* RuCoGa<sub>2</sub> [Fm-3m, no. 225]: LDA density of states within about 0.2 eV of the Fermi level 0.426 states/eV per atom, mean Fermi velocity 5.295 10⁵ m/s
* MgAg2Zn [Fm-3m], (110) surface, 11.3 Å film: PBEsol density of states within about 0.2 eV of the Fermi level 0.381 states/eV per atom
* Hf<sub>3</sub>In<sub>4</sub>(110) [P4/mbm, no. 127], d<sub>slab</sub> = 14.3 Å: r²SCAN+SOC density of states within about 0.2 eV of the Fermi level 0.717 states/eV per atom
* Ta<sub>5</sub>Mn<sub>4</sub>Rh [P4/mmm, no. 123]: HSE06 density of states within about 0.2 eV of the Fermi level 0.461 states/eV per atom
* Sr3Zn2Sn4, (110) film, about 9 Å thick (on the ordered crystal's own axes): LDA density of states within about 0.2 eV of the Fermi level 0.512 states/eV per atom
* Ti<sub>4</sub>NiGe<sub>3</sub>(100) [I4/mcm, no. 140], d<sub>slab</sub> = 9.7 Å: r²SCAN density of states within about 0.2 eV of the Fermi level 0.735 states/eV per atom, spin polarisation near the Fermi level -4.16 %, largest spin moment on one atom 0.869 μB
* EuIn<sub>4</sub>, (110)-oriented film, ~9 Å thick, outermost In replaced by Tl: HISS density of states within about 0.2 eV of the Fermi level 0.289 states/eV per atom, largest spin moment on one atom 7.021 μB
* Si<sub>4</sub>C(11-20) [R-3m, no. 166], d<sub>slab</sub> = 3.5 Å: HSE06 (remark: doubtful) density of states within about 0.2 eV of the Fermi level 0.165 states/eV per atom
* RuZn<sub>4</sub>(110) [I4/m, no. 87], d<sub>slab</sub> = 8.8 Å: HISS density of states within about 0.2 eV of the Fermi level 0.161 states/eV per atom
* CmPd<sub>3</sub>(111) [Pm-3m, no. 221], d<sub>slab</sub> = 9.4 Å: PBEsol (remark: not the ground state) density of states within about 0.2 eV of the Fermi level 0.393 states/eV per atom, spin polarisation near the Fermi level 17.04 %, largest spin moment on one atom 6.638 μB
* CoPd<sub>4</sub>Ni<sub>3</sub> [P3m1, no. 156]: PBEsol density of states within about 0.2 eV of the Fermi level 1.549 states/eV per atom, spin polarisation near the Fermi level -51.06 %, shear modulus (Hill average) 73.13 GPa, Young's modulus (Hill average) 196.7 GPa, elastic constant C11 331.7 GPa, elastic constant C12 171.7 GPa
* Ti2VC [P63/mmc]: AM05 density of states within about 0.2 eV of the Fermi level 1.105 states/eV per atom
* ZrRh<sub>5</sub>Al<sub>4</sub>, (101)-oriented film, thickness: approx. 9 Å, indexing: ordered cell, substitution: Ga for outermost Al: HSEsol density of states within about 0.2 eV of the Fermi level 0.312 states/eV per atom
* Sr<sub>4</sub>Cu<sub>2</sub>Al<sub>3</sub>(010) [C2/m, no. 12], d<sub>slab</sub> = 6.0 Å: HSE06 density of states within about 0.2 eV of the Fermi level 0.571 states/eV per atom
* WMoCr [P4/nmm], (100) surface, 4.6 Å film: PBEsol (remark: doubtful) density of states within about 0.2 eV of the Fermi level 1.169 states/eV per atom
* In<sub>2</sub>Sn<sub>7</sub>(0001) [P-31m, no. 162], d<sub>slab</sub> = 8.6 Å: PBEsol density of states within about 0.2 eV of the Fermi level 0.493 states/eV per atom
* TiNi<sub>2</sub>Al [Fm-3m, no. 225]: LDA density of states within about 0.2 eV of the Fermi level 0.862 states/eV per atom, mean Fermi velocity 3.069 10⁵ m/s
* NiV<sub>2</sub>S<sub>4</sub>(010) [C2/m, no. 12], d<sub>slab</sub> = 6.3 Å: r²SCAN density of states within about 0.2 eV of the Fermi level 0.800 states/eV per atom
* La2ScGe2, (100) film, about 8 Å thick (on the ordered crystal's own axes): optB88-vdW density of states within about 0.2 eV of the Fermi level 1.202 states/eV per atom
* Ta<sub>2</sub>W<sub>3</sub>S<sub>8</sub>Se<sub>2</sub> [Cm, no. 8], 2D sheet, thickness of 2 layers: r²SCAN+D3(BJ) density of states within about 0.2 eV of the Fermi level 0.242 states/eV per atom
* ThIrSi<sub>3</sub>(100) [I4mm, no. 107], d<sub>slab</sub> = 4.2 Å: PBEsol density of states within about 0.2 eV of the Fermi level 0.487 states/eV per atom
* Sr<sub>2</sub>NiCu(11-20) [R3m, no. 160], d<sub>slab</sub> = 6.2 Å: r²SCAN+rVV10 density of states within about 0.2 eV of the Fermi level 0.813 states/eV per atom
* NbW(110) [Amm2, no. 38], d<sub>slab</sub> = 8.3 Å: rev-vdW-DF2 density of states within about 0.2 eV of the Fermi level 0.893 states/eV per atom
* NbMo(110) [Pm-3m, no. 221], d<sub>slab</sub> = 6.8 Å: WC density of states within about 0.2 eV of the Fermi level 1.180 states/eV per atom
* Cu3Si2 [R-3m], (10-11) surface, 9.3 Å film: N12 density of states within about 0.2 eV of the Fermi level 0.324 states/eV per atom
* Zr<sub>6</sub>FeCo<sub>5</sub>(010) [Cmmm, no. 65], d<sub>slab</sub> = 6.7 Å: HSE06 density of states within about 0.2 eV of the Fermi level 0.597 states/eV per atom, spin polarisation near the Fermi level -19.86 %, largest spin moment on one atom 2.335 μB
* Tm<sub>2</sub>Au<sub>2</sub>In(100) [P4/mbm, no. 127], d<sub>slab</sub> = 3.9 Å: PBEsol density of states within about 0.2 eV of the Fermi level 3.931 states/eV per atom, spin polarisation near the Fermi level -83.61 %, largest spin moment on one atom 1.233 μB
* Pt<sub>2</sub>AuZn<sub>6</sub>(010) [C2/m, no. 12], d<sub>slab</sub> = 5.7 Å: HSE06 (remark: doubtful) density of states within about 0.2 eV of the Fermi level 0.317 states/eV per atom
* HfCu<sub>2</sub>(11-20) [P6/mmm, no. 191], d<sub>slab</sub> = 12.7 Å: LDA density of states within about 0.2 eV of the Fermi level 0.683 states/eV per atom
* ZnAl(110) [P4/mmm, no. 123], d<sub>slab</sub> = 6.0 Å: SOGGA density of states within about 0.2 eV of the Fermi level 0.448 states/eV per atom
* Hf<sub>2</sub>CrN<sub>3</sub>(010) [Immm, no. 71], d<sub>slab</sub> = 8.9 Å: HSE06 density of states within about 0.2 eV of the Fermi level 0.109 states/eV per atom, spin polarisation near the Fermi level -2.54 %, largest spin moment on one atom 3.286 μB
* Pt<sub>2</sub>NiSi<sub>4</sub>(10-11) [R-3m, no. 166], d<sub>slab</sub> = 9.7 Å: r²SCAN+rVV10 density of states within about 0.2 eV of the Fermi level 0.376 states/eV per atom